DFT results

| compound | method | shortest bond from adsorbate Si to surface Si [Å] | shortest bond from adsorbate Cl to surface Mo [Å] | shortest bond from adsorbate I to surface Mo [Å] | longest Cl-Si bond length within the adsorbate [Å] | Si-I bond length within the adsorbate [Å] |
|---|---|---|---|---|---|---|
| SiCl3I adsorbed on Mo/Si-terminated tetragonal MoSi2(110) | rev-vdW-DF2 | 2.50 | 2.54 | 2.85 | 2.36 | 2.75 |